Simulation summary

Calculations on Gd₂InLi₂ (P4/mbm, No. 127) with r2SCAN meta-GGA yield a B_0 of 40 GPa.